Computed values

amorphous In2O3, O atom (bonded to 4 In; 2.70 Å from the defect) at interstitial H (charge -1; as H on metal; nearest metals In at 1.9 Å, In at 2.1 Å, In at 2.9 Å, In at 3.3 Å and In at 3.4 Å) by r²SCAN (remark: such values missed their lab check; a learned potential made the glass; usually not the lowest form at this charge) -> electric quadrupole coupling constant C_Q of the O-17 nucleus 1.65 MHz, quadrupolar asymmetry parameter ηQ 0.75
a-InGaO (In:Ga = 1:2), O atom (bonded to 1 In and 2 Ga; 2.83 Å from the defect) at an O vacancy holding one H (charge -1; as H on metal; the missing O was bonded to 2 In and 2 Ga; nearest metals In at 1.8 Å, Ga at 2.0 Å, In at 2.1 Å, Ga at 2.5 Å and Ga at 3.7 Å) by r²SCAN (remark: such values missed their lab check; a learned potential made the glass; metals trap two of the electrons, and in HSE06 such forms are almost never as stable as charge +1) -> electric quadrupole coupling constant C_Q of the O-17 nucleus 4.89 MHz, quadrupolar asymmetry parameter ηQ 0.55
a-GaZnO (Ga:Zn = 1:5), O atom (bonded to 4 Zn; 2.58 Å from the defect) at interstitial H (charge -1; as H on metal; nearest metals Zn at 1.8 Å, Zn at 1.8 Å, Zn at 2.6 Å, Zn at 2.8 Å and Zn at 2.8 Å) by LAK on r2SCAN geometries (remark: such values missed their lab check; a learned potential made the glass; usually not the lowest form at this charge) -> electric quadrupole coupling constant C_Q of the O-17 nucleus -2.04 MHz
amorphous In-Zn oxide (In:Zn = 1:5), O atom (bonded to 1 In and 3 Zn; 3.33 Å from the defect) at an O vacancy (charge +2; the missing O was bonded to 4 Zn; nearest metals Zn at 2.1 Å, Zn at 2.4 Å, Zn at 2.5 Å, Zn at 3.1 Å and Zn at 3.2 Å) by HSE06 on r2SCAN geometries (remark: such values missed their lab check; a learned potential made the glass; includes a lasting rearrangement of the glass) -> electric quadrupole coupling constant C_Q of the O-17 nucleus 1.46 MHz
amorphous Ga-Zn oxide (Ga:Zn = 2:1), O atom (bonded to 2 Ga and 1 Zn at 1.80 to 1.98 Å), defect-free, quenched sample 6 by r2SCAN with semicore states (remark: such values missed their lab check; a learned potential made the glass) -> electric quadrupole coupling constant C_Q of the O-17 nucleus 5.24 MHz
InGaZnO4 (amorphous), O atom (neighbours Zn at 1.88 Å (which has 4 O), Zn at 2.02 Å (4 O), Zn at 2.03 Å (4 O), In at 2.31 Å (4 O); 2.54 Å from the defect) at an O vacancy holding one H (charge -1; as H on metal; the missing O was bonded to 2 In, 1 Ga and 1 Zn; nearest metals In at 1.8 Å, Zn at 1.9 Å, Ga at 2.3 Å, In at 2.6 Å and Zn at 3.0 Å) by LAK on r2SCAN geometries (remark: such values missed their lab check; a learned potential made the glass; it may ionize in a larger cell; metals trap two of the electrons, and in HSE06 such forms are almost never as stable as charge +1) -> electric quadrupole coupling constant C_Q of the O-17 nucleus 2.81 MHz, quadrupolar asymmetry parameter ηQ 0.84
a-InGaO (In:Ga = 2:1), O atom (bonded to 4 In; 3.01 Å from the defect) at interstitial H (charge -1; as a hydroxyl; nearest metals Ga at 2.4 Å, In at 2.5 Å, In at 2.7 Å, In at 2.7 Å and In at 2.8 Å) by LAK on r2SCAN geometries (remark: such values missed their lab check; a learned potential made the glass; metals trap two of the electrons, and in HSE06 such forms are almost never as stable as charge +1) -> electric quadrupole coupling constant C_Q of the O-17 nucleus -1.84 MHz
a-GaZnO (Ga:Zn = 1:2), O atom (bonded to 2 Ga and 2 Zn; 2.80 Å from the defect) at an O vacancy (charge +2; the missing O was bonded to 1 Ga and 3 Zn; nearest metals Zn at 2.1 Å, Ga at 2.3 Å, Zn at 2.5 Å, Zn at 2.7 Å and Zn at 2.9 Å) by LAK on r2SCAN geometries (remark: such values missed their lab check; a learned potential made the glass; includes a lasting rearrangement of the glass) -> electric quadrupole coupling constant C_Q of the O-17 nucleus -3.74 MHz